DFT results

r2SCAN+U, with Nd³⁺ and U = 5 eV predicts that NdNaO₂ (space group I4₁/amd) (U: 5, valence: 3) has a position of the highest filled 4f level by r2SCAN+U of -1.8 eV and a position of the lowest empty 4f level by r2SCAN+U of 5.0 eV.
r2SCAN+U, with Pm³⁺ and U = 5 eV predicts that Pm₂SeO₆ (space group P2₁/c) (U: 5, valence: 3) has a position of the highest filled 4f level by r2SCAN+U of -3.4 eV and a position of the lowest empty 4f level by r2SCAN+U of 4.4 eV.
r2SCAN+U, with Gd³⁺ and U = 5 eV gives Gd₃NCl₆ (space group P1̄) (U: 5, valence: 3) a position of the highest filled 4f level by r2SCAN+U of -6.1 eV and a position of the lowest empty 4f level by r2SCAN+U of 5.4 eV.